Computed values

When neutral H in an interstitial position (H_{i}) in triclinic Sb6Se4Te5 (P-1) (30-atom cell, from the pure elements) is calculated with MS-PBEl (remark: doubtful: it includes the strain energy of another functional's geometry), the formation energy E_f is 1.1 eV. We ran HISS+SOC on orthorhombic La-Ru-Ir compound La4RuIr (100) (Cmmm) (14.1 Å film) (remark: doubtful: it includes the strain energy of another functional's geometry) and found that its surface formation energy is 0.7 J/m2. When trigonal Mg-La-Ir-Au compound Mg3La3Ir2Au (P31m) is calculated with HSE, the mean density of states in a window of roughly ±0.4 eV centred on E_F is 0.555 states/eV per atom. We ran r2SCAN+rVV10 on monoclinic W2Ta6SeSTe14 (Pm) and found that its atomic volume is 26 Å³/atom.